## Al in Fm-3m, cubic, [111] tensile test at a constant confining pressure of 8 GPa, other stresses relaxed, stress and strain measured from the hydrostatically compressed state
DFT-r2SCAN results
remark: past the first instability in r2SCAN
[1-10] lateral strain at a longitudinal tensile strain of 20%: -3.0 %
[1-10] lateral strain at a longitudinal tensile strain of 22.5%: -3.3 %
[1-10] lateral strain at a longitudinal tensile strain of 25%: -3.4 %
[1-10] lateral strain at a longitudinal tensile strain of 27.5%: -3.6 %
[1-10] lateral strain at a longitudinal tensile strain of 30%: -3.7 %
[1-10] lateral strain at a longitudinal tensile strain of 32.5%: -3.9 %

## isolated H⁰–Sb⁰ atom pair, state: lowest found, energy reference: free atoms
scalar-relativistic r2SCAN results
remark: not checked against measurements
energy relative to the separated atoms at R = 0.6 Å: 70.81 eV
energy relative to the separated atoms at R = 0.7 Å: 43.48 eV
energy relative to the separated atoms at R = 0.8 Å: 26.84 eV
energy relative to the separated atoms at R = 0.9 Å: 16.13 eV
energy relative to the separated atoms at R = 1 Å: 9.093 eV
energy relative to the separated atoms at R = 1.1 Å: 4.484 eV

## Ga<sub>2</sub>O<sub>3</sub> (amorphous), O atom (neighbours Ga at 1.82 Å (which has 5 O), Ga at 1.84 Å (4 O), Ga at 1.89 Å (4 O); 3.07 Å from the defect) at an O vacancy (charge +2; the missing O was bonded to 3 Ga; nearest metals Ga at 2.2 Å, Ga at 2.4 Å, Ga at 2.7 Å, Ga at 3.4 Å and Ga at 3.5 Å)
HSE06 on r2SCAN geometries results
remark: such values missed their lab check; a learned potential made the glass
¹⁷O quadrupole coupling C_Q (eQV_zz/h): 5.22 MHz
electric field gradient asymmetry parameter: 0.62

## gaseous WOCl2, name: dichlorooxotungsten
r2SCAN-D4//ωB97X-D3(BJ) results
remark: not checked against measurements; a ground state's spin is unsure
IP_vert: 8.81 eV
IP_ad: 8.54 eV
vertical electron affinity: 1.78 eV
adiabatic electron affinity EA_ad: 1.82 eV

## aqueous cleavage of the Si-H bond of Si-H at a corner of a ten-atom cage cut from silicon and capped with H, as on a (111) face (a cluster model of silicon) by HF, 3 extra explicit H2O, [etchant] = 1 M, direct route, no adduct
ωB97M-V/C-PCM//B3LYP-D4 results
remark: this method missed its lab check; the change with temperature is unreliable
base-10 logarithm of the per-bond Eyring rate in s⁻¹ at 80 °C and an etchant concentration of 1 mol L⁻¹: -8.4

## gaseous SeMe(NCO), name: (isocyanato)(methyl)selenium
ωB97M-V without VV10//ωB97X-D3(BJ) results
μ<sub>tot</sub>: 3.18 D

## gaseous WF5(OH)⁺, doublet, cation of: pentafluoro(hydroxo)tungsten
ωB97X-D3(BJ) results
smallest tungsten–fluorine internuclear separation (central atom to ligand): 1.776 Å
center-to-ligand d<sub>max</sub>(W–F): 1.808 Å
r(W-O): 2.247 Å
smallest F–W–F valence angle: 88 °
largest fluorine–tungsten–fluorine bond angle: 164 °
smallest F–W–O bond angle: 78 °

## wurtzite GaN, Si replacing N (Si<sub>N</sub>), charge state -1, free-carrier scattering neglected, defect concentration 1 × 10²⁰ cm⁻³, directionally averaged
PBEsol (partly with r2SCAN force constants) + T-matrix and Boltzmann transport results
remark: the same calculation in r2SCAN missed its lab check on dopants that give free carriers; the defect's scattering is probably a little low; the change in the bonds probably reaches beyond the atoms calculated
decrease in the lattice contribution to the thermal conductivity at 300 K: 48 %
1/κ<sub>defective</sub> − 1/κ<sub>pristine</sub> at 300 K: 4.1 m K/kW

## reaction of Al(CH<sub>3</sub>)<sub>2</sub>Cl with HCOOH to form Al(HCOO)(CH<sub>3</sub>)<sub>2</sub> and HCl in the gas phase
ωB97M-V//ωB97X-D3(BJ) results
H(products) − H(reactants) at 298 K: -39.9 kJ mol⁻¹
free enthalpy of reaction Δ<sub>r</sub>G at 100 °C and 1 bar: -24.7 kJ mol⁻¹
free enthalpy of reaction Δ<sub>r</sub>G at 200 °C and 1 bar: -21.1 kJ mol⁻¹
free enthalpy of reaction Δ<sub>r</sub>G at 300 °C and 1 bar: -17.7 kJ mol⁻¹
free enthalpy of reaction Δ<sub>r</sub>G at 400 °C and 1 bar: -14.5 kJ mol⁻¹

## TiNiSi-type LaPtSn in Pnma, r2SCAN structure, axes b < a < c
r2SCAN + SOC results
G/A (ballistic) across (001): 0.253 ×10¹⁵ S/m²
G/A (ballistic) across (100): 0.255 ×10¹⁵ S/m²
G/A (ballistic) across (010): 0.469 ×10¹⁵ S/m²
G/A (ballistic) across (110): 0.415 ×10¹⁵ S/m²
G/A (ballistic) across (101): 0.261 ×10¹⁵ S/m²
G/A (ballistic) across (011): 0.431 ×10¹⁵ S/m²

## Si–F bond cleavage in Si(OH)<sub>2</sub>F-F by OH⁻ in aqueous solution, 3 additional explicit water molecules, 1 M etchant, associative mechanism
LC-ωPBE-D3(BJ)/SMD//B3LYP-D4 results
remark: this method missed its lab check; the change with temperature is unreliable
base-10 logarithm of the per-bond Eyring rate in s⁻¹ at 80 °C and an etchant concentration of 1 mol L⁻¹: 4.4

## Cu (111), bare, reaction MoOF4 → MoOF3* + F*, lateral cell area: 0.88 nm²
r2SCAN+rVV10 results
remark: not checked against measurements
reaction energy with the products still adsorbed and the surface annealed, referenced to the separated reactants: -0.81 eV

## junction formed by CsCl-type RuAl(110) on bcc W(110), bottom-to-top order, 11:6 surface-cell match, maximum strain 0.9%, 9° twist between close-packed rows of successive crystals
DFT-PBEsol results
remark: the same calculation in r2SCAN missed its lab check; an idealized interface
interfacial work of adhesion, RuAl overlayer on W: 5.01 J/m²

## HfO<sub>2</sub>:Al (Pca2₁, 6.25% cation-site substitution, 1.56% of O sites vacant for charge balance), (001) film with ε<sub>xx</sub> = ε<sub>yy</sub> = +2% in the film plane, one Hf<sub>30</sub>Al<sub>2</sub>O<sub>63</sub> SQS supercell, homogeneous reversal via space group Pbcm, O atoms traversing the cation planes
DFT-PBEsol results
remark: not checked against measurements
barrier height for polarization switching: 175.8 meV per formula unit
energy difference between the reversed and initial states at fixed dopant positions: 11.1 meV per formula unit
ferroelectric polarization P<sub>s</sub> along c, half of the total reversal 2P_s: 74.9 μC/cm2

## reaction of adsorbed N,N'-dimethylacetamidinate with adsorbed CH<sub>3</sub>CH<sub>2</sub>OH to give adsorbed N,N'-dimethylacetamidine and adsorbed CH<sub>3</sub>CH<sub>2</sub>O on Ir(111), HMe-amd: N,N'-dimethylacetamidine, Me-amd: N,N'-dimethylacetamidinate
rev-vdW-DF2 results
remark: not checked against measurements
reaction energy E<sub>rxn</sub>, non-interacting separate adsorbates: 0.24 eV

## Si-I, vacancy-H pair (V<sub>Si</sub>–H<sub>i</sub>), charge 0, spin 1/2, about Cs symmetry, nucleus: Si with 4 Si at 2.36 Å, 3.8 Å from the atom with the most spin
r2SCAN on HSE06 geometries results
remark: the isotropic part lacks core polarization
²⁹Si isotropic hyperfine coupling constant: -29.9 MHz
anisotropic part b of the silicon-29 hyperfine interaction (where A∥ = a + 2b): -4.83 MHz

## wurtzite GaN containing 16.7 at.% lanthanum relative to total cations, (0001) film, ε<sub>xx</sub> = ε<sub>yy</sub> = -3%, single SQS cell (Ga<sub>40</sub>La<sub>8</sub>N<sub>48</sub>), single ferroelectric domain
r2SCAN+rVV10 results
frozen-ion piezoelectric stress coefficient e33: -1.10 C m⁻²
e33 (internal-strain contribution): 1.59 C m⁻²
clamped-ion elastic constant C33: 405 GPa

## HfCp(NMe2)3 adsorbed on bare monoclinic ZrO2(-111), molecularly adsorbed at 0.75 per nm²
r2SCAN+rVV10 results
largest change in carbon-nitrogen bond length on adsorption: 0.026 Å

## an extra H atom in amorphous TiSi, mean over cells, no tunneling
PBEsol + harmonic transition-state theory on rescaled r2SCAN geometries and vibrations results
remark: not checked against measurements; for H in metallic glasses such barriers are mostly above the measured ones; a learned potential made the glass; may be off by several orders of magnitude
lg(D/(m²·s⁻¹)) at 25 °C: -24.8
lg(D/(m²·s⁻¹)) at 100 °C: -21.1
lg(D/(m²·s⁻¹)) at 400 °C: -14.5

## gas-phase reaction MnCp(CO)2(SMe2) → MnCp(CO)(SMe2) + CO
r2SCAN-D4//PBE0-D3(BJ) results
remark: this method missed its lab check
bond dissociation enthalpy at 298 K: 214.4 kJ mol⁻¹

## amorphous In-Ga mixed oxide with a molar In-to-Ga ratio of 2:1, O atom (bonded to 4 In at 2.13 to 2.24 Å), quenched sample no. 1, free of defects
DFT-r2SCAN results
remark: such values missed their lab check; a learned potential made the glass
¹⁷O quadrupole coupling C_Q (eQV_zz/h): 2.77 MHz
electric field gradient asymmetry parameter: 0.62

## homogeneous gas-phase silylation step WF<sub>6</sub> + Si<sub>2</sub>H<sub>6</sub> → W(SiH<sub>3</sub>)F<sub>5</sub> + SiH<sub>3</sub>F
transition-state theory with Eckart tunneling on ωB97M-V//ωB97X-D3(BJ) results
remark: not checked against measurements
log10 of the per-collision reaction probability at 100 °C in the high-pressure limit: -32.4
log10 of the per-collision reaction probability at 200 °C in the high-pressure limit: -26.6
log10 of the per-collision reaction probability at 300 °C in the high-pressure limit: -22.9
log10 of the per-collision reaction probability at 400 °C in the high-pressure limit: -20.2

## zinc-blende BAs, substitutional copper on the boron site, 1E20 defects/cc, defect charge -2, free-carrier scattering off
HSE06 (partly with r2SCAN force constants) + T-matrix and Boltzmann transport results
remark: the same calculation in r2SCAN missed its lab check on dopants that give free carriers
κ<sub>ph</sub> at 300 K for a 20 nm phonon-boundary scattering length: 18.3 W m-1 K-1
κ<sub>ph</sub> at 300 K for a 100 nm phonon-boundary scattering length: 46.4 W m-1 K-1
κ<sub>ph</sub> at 300 K for a 1000 nm phonon-boundary scattering length: 86.9 W m-1 K-1

## gaseous [BCl2(SH)]2
PBE0-D3(BJ) results
r(B-Cl) between the central atom and the ligand: 1.791 Å
r(B-S) between the central atom and the ligand: 1.990 Å
IAO atomic charge at the B center: -0.04 e
q(B) of the central atom from Bader analysis: 1.82 e
intramolecular distance between the two central atoms: 2.637 Å

## vapor-phase ligand metathesis of TiBr<sub>4</sub> with AlI<sub>3</sub> giving TiBr<sub>3</sub>I and AlBrI<sub>2</sub>
r2SCAN-D4//ωB97X-D3(BJ) results
remark: not checked against measurements
H(products) − H(reactants) at 298 K: 0.7 kJ mol⁻¹

## pseudomorphic Ti overlayer on W(100)
DFT-PBEsol results
remark: the same calculation in r2SCAN+rVV10 missed its lab check on wetting
layer 1 addition energy per atom, relative to the equilibrium bulk metal (negative: wets): -1.62 eV
layer-resolved formation energy per atom, ML 2, relative to unstrained bulk metal: -0.01 eV
layer-resolved formation energy per atom, ML 3, relative to unstrained bulk metal: 0.14 eV
areal energy cost of depositing the first monolayer from the bulk metal (negative if favorable): -2.60 J/m²
average energy per atom to desorb the whole first monolayer as free atoms: 7.44 eV
energy per atom for the first ML to go subsurface, under the outermost substrate layer: 1.52 eV

## gaseous PF4
ωB97M-V//PBE0-D3(BJ) results
ground-state spin multiplicity: 2

## Mo substituting for one Si atom at a depth of 5.6 Å in Si-terminated ZrSi<sub>2</sub>(021), axes c < a < b, Mo relaxes off the site
rev-vdW-DF2 results
height h of Mo above the top atoms of the bare surface: -5.92 Å
off-centre displacement of the molybdenum atom: 0.83 Å
shortest Mo–Si distance: 2.67 Å
shortest Mo–Zr distance: 2.73 Å
Bader charge on Mo: -0.15 e
maximum host-atom displacement Δr<sub>max</sub>: 0.43 Å

## amorphous In-Ga mixed oxide with a molar In-to-Ga ratio of 3:1, O atom (neighbours Ga at 1.88 Å (which has 5 O), In at 2.13 Å (4 O), In at 2.15 Å (7 O); 3.18 Å from the defect) at interstitial H (charge -1; as H on metal; nearest metals In at 1.8 Å, In at 2.0 Å, Ga at 3.3 Å, Ga at 3.4 Å and Ga at 3.5 Å)
HSE06 on r2SCAN geometries results
remark: such values missed their lab check; a learned potential made the glass; usually not the lowest form at this charge; includes a lasting rearrangement of the glass
¹⁷O quadrupole coupling C_Q (eQV_zz/h): 5.31 MHz
electric field gradient asymmetry parameter: 0.27

## wurtzite BeO in P63mc, Ru on Be's site
G0W0@r2SCAN + r2SCAN relaxation energies results
remark: less sure for a partly filled d or f shell; an unsure finite-size correction; the host's gap may be too narrow; not converged with the cell's size; not checked against measurements
(1+/2+) level relative to the valence band maximum: 3.19 eV
(4-/3-) level relative to the valence band maximum: 9.78 eV

## one Cl2 molecule on free-standing pristine hexagonal bilayer SiO2, in its well within the opening
r2SCAN+rVV10 results
distance between the center of mass and the sheet midplane: 0.00 Å
acute angle between the molecule's axis and the sheet's normal: 0 degrees
charge carried by the molecule according to Bader partitioning: -0.01 e
shortest interatomic distance between the molecule's chlorine and the sheet's oxygen: 2.92 Å
shortest interatomic distance between the molecule's chlorine and the sheet's silicon: 3.12 Å
Cl-Cl bond length in the molecule: 1.934 Å

## gas-phase dissociative ionization e⁻ + Mo(iPrCp)2H2 → Mo(iPrCp)H2 + iPrCp⁺ (rearranged) + 2 e⁻
B2GP-PLYP-D3(BJ)//ωB97X-D3(BJ) results
remark: not checked against measurements
0 K thermochemical limit for the reaction: 12.55 eV